We ran a collision-limit estimate on PBE0-D3(BJ) on the gas-phase reaction In(allyl)3 → In(allyl)2 + allyl (remark: not checked against measurements) and found that its log10 of the upper limit to the high-pressure-limit rate constant (s⁻¹) at 200 °C is 0.7, its log10 of the upper limit to the high-pressure-limit rate constant (s⁻¹) at 300 °C is 4.0 and its log10 of the upper limit to the high-pressure-limit rate constant (s⁻¹) at 400 °C is 6.4.
We ran a collision-limit estimate on PBE0-D3(BJ) on the gas-phase reaction Fe(PF3)5 → Fe(PF3)4 + PF3 (remark: not checked against measurements) and found that its log10 of the upper limit to the high-pressure-limit rate constant (s⁻¹) at 200 °C is 3.8, its log10 of the upper limit to the high-pressure-limit rate constant (s⁻¹) at 300 °C is 6.8 and its log10 of the upper limit to the high-pressure-limit rate constant (s⁻¹) at 400 °C is 8.9.